Calculated properties

Within rev-vdW-DF2, 1T-TiSe2 [P-3m1] (-0.8% biaxial strain in the (0001) plane) is found to have a lowest optical phonon at the zone centre (negative if imaginary) of 138.5 cm⁻¹.
Within PBEsol, L10 NiCo is found to have a lowest optical phonon at the zone centre (negative if imaginary) of 202.7 cm⁻¹.
Within PBEsol+D3, rock-salt SiC [Fm-3m, cubic] ((001) plane strained biaxially by +3%) is found to have a lowest optical phonon at the zone centre (negative if imaginary) of 228.8 cm⁻¹.
Within PET-OMAD-S (machine-learned potential), W3Mo5N8 [C2/m] is found to have a lowest optical phonon at the zone centre (negative if imaginary) of -157.6 cm⁻¹.
Within rigid-ion Morse (force field), Mg2SiO4 [Fd-3m, cubic] (+1.8% shear deformation between [001] and [110]) is found to have a lowest optical phonon at the zone centre (negative if imaginary) of 224.7 cm⁻¹.
Within GFN1-xTB (tight binding), SiGe [P3m1] (-1.5% uniaxial strain along [1-100], other dimensions held) is found to have a lowest optical phonon at the zone centre (negative if imaginary) of 48.83 cm⁻¹.
h-BN (under uniaxial strain of +1.6% in the [1-100] direction) was studied in GFN1-xTB (tight binding), where its lowest optical phonon at the zone centre (negative if imaginary) equals 18.93 cm⁻¹.
HfZrCN [P4/mmm, tetragonal] (at a pressure of 1.5 GPa) was studied in PBE, where its lowest optical phonon at the zone centre (negative if imaginary) equals 184.0 cm⁻¹.
CaPd2As2 [I4/mmm, tetragonal] (-4.5% (001) biaxial strain, out-of-plane dimension fixed) was studied in r²SCAN, where its lowest optical phonon at the zone centre (negative if imaginary) equals 78.23 cm⁻¹.
Within MACE-MPA-0 (machine-learned potential), Ti2BiAlO6 [P4/mmm, tetragonal] is found to have a lowest optical phonon at the zone centre (negative if imaginary) of -202.8 cm⁻¹.
Within MACE-MPA-0 (machine-learned potential), MgMn3F8 [Immm, orthorhombic] is found to have a lowest optical phonon at the zone centre (negative if imaginary) of 84.19 cm⁻¹.
ordered Ga0.5Al0.5As0.5Sb0.5 [R3m, rhombohedral] (+6.75% shear deformation between [0001] and [1-100]) was studied in PET-OMat-S+D3(BJ) (machine-learned potential), where its lowest optical phonon at the zone centre (negative if imaginary) equals 45.82 cm⁻¹.
delta-WN [P-6m2] was studied in PET-OMAD-S (machine-learned potential), where its lowest optical phonon at the zone centre (negative if imaginary) equals 464.8 cm⁻¹.
Within PET-MAD-S 1.6 (machine-learned potential), CsW2S6 [Fd-3m, cubic] is found to have a lowest optical phonon at the zone centre (negative if imaginary) of -138.9 cm⁻¹.
Within revPBE+D3(BJ), wurtzite AlSb [P63mc, hexagonal] is found to have a lowest optical phonon at the zone centre (negative if imaginary) of 44.29 cm⁻¹.
Within PBE, Li2TiMoO6 [P4/mmm, tetragonal] is found to have a lowest optical phonon at the zone centre (negative if imaginary) of -317.3 cm⁻¹.
LiInO2 [R-3m, rhombohedral] (under uniaxial strain of -1.5% in the [0001] direction) was studied in PET-OMAD-S (machine-learned potential), where its lowest optical phonon at the zone centre (negative if imaginary) equals 149.1 cm⁻¹.
Within rigid-ion Morse (force field), ordered ZnSn0.5Si0.5O3 [R3, rhombohedral] is found to have a lowest optical phonon at the zone centre (negative if imaginary) of 135.2 cm⁻¹.
CdZnO2 [P-4m2] (-2.4% biaxial strain in the (001) plane) was studied in PET-MAD-S 1.6 (machine-learned potential), where its lowest optical phonon at the zone centre (negative if imaginary) equals 92.81 cm⁻¹.
CGeSi10 [Cm, monoclinic] was studied in PET-OMat-S (machine-learned potential), where its lowest optical phonon at the zone centre (negative if imaginary) equals 93.07 cm⁻¹.
Within SevenNet-l3i5+D3(BJ) (machine-learned potential), LaLuAl2O6 [R32, rhombohedral] is found to have a lowest optical phonon at the zone centre (negative if imaginary) of -123.3 cm⁻¹.
L12 ScIn3 (uniaxial ε_[111] = -3.6%, ε_⊥ = 0) was studied in PBEsol, where its lowest optical phonon at the zone centre (negative if imaginary) equals 93.89 cm⁻¹.
CuAu-ordered CuInSe2 ((001) plane strained biaxially by -1%) was studied in WC, where its lowest optical phonon at the zone centre (negative if imaginary) equals 48.80 cm⁻¹.
Within PBE, WGeSi [I4mm, tetragonal] ((001) plane strained biaxially by +1.5%) is found to have a lowest optical phonon at the zone centre (negative if imaginary) of 165.4 cm⁻¹.